When the aqueous cleavage of the Si-N bond of Si(OSiH3)(NH2)2-NHSiH3 (a cluster model of silicon oxynitride) by HO2⁻ (keeping its O-O bond) (3 additional explicit water molecules, 1 M etchant, associative mechanism) is calculated with ωB97M-V/SMD//B3LYP-D4 (remark: this method missed its lab check), the ΔE_el(separated reactants → product complex) is -63.3 kJ mol⁻¹. We ran ωB97M-V/SMD//B3LYP-D4 on breaking of the Si–O bond in the SiO₂ model compound Si(OSiH₃)₂(OH)-OH by HF combined with H₃PO₄ under aqueous conditions (3 additional explicit water molecules, 1 M preassociated etchant, associative pathway) (remark: this method missed its lab check) and found that its ΔE_el(separated reactants → product complex) is -62.4 kJ mol⁻¹. We ran ωB97M-V/SMD//B3LYP-D4 on aqueous-phase Si–N bond breaking by HF in silicon nitride modeled by the Si(NH₂)₂(OH)-NHSiH₃ cluster (+1 explicit H2O, [etchant] = 1 M, associative route) (remark: this method missed its lab check) and found that its ΔE_el(separated reactants → product complex) is -141.1 kJ mol⁻¹. We ran ωB97M-V/SMD//B3LYP-D4 on NH₂O⁻-induced Si–Si cleavage of SiH(OH)₂-SiH₃ in water (cluster model for Si) (3 additional explicit water molecules, 1 M etchant, associative mechanism) (remark: this method missed its lab check) and found that its ΔE_el(separated reactants → product complex) is -181.2 kJ mol⁻¹. When the aqueous cleavage of the Si-O bond of Si(C6H5)(OH)2-OSiH3 (a cluster model of a low-k film or a silane's monolayer) by water (helped by H3PO4) (3 further explicit waters, etchant at 1 mol/L, associative path) is calculated with ωB97M-V/SMD//B3LYP-D4 (remark: this method missed its lab check), the ΔE_el(separated reactants → product complex) is -33.3 kJ mol⁻¹. When OH⁻-induced Si–Si cleavage of SiH(SiH₃)₂-SiH₃ in water (cluster model for Si) (6 additional explicit water molecules, 1 M etchant, associative mechanism) is calculated with ωB97M-V/SMD//B3LYP-D4 (remark: this method missed its lab check), the ΔE_el(separated reactants → product complex) is -110.5 kJ mol⁻¹. When In–As bond cleavage in In(OH)₂(H₂O)-AsH₂ (a cluster model of InAs) by HF in aqueous solution (6 additional explicit H₂O, etchant at 1 mol L⁻¹, path starting with binding of the new group at the metal center) is calculated with ωB97M-V/SMD//B3LYP-D4 (remark: this method missed its lab check; includes the metal's uptake of water; the metal may hold too few waters), the ΔE_el(separated reactants → product complex) is -81.3 kJ mol⁻¹.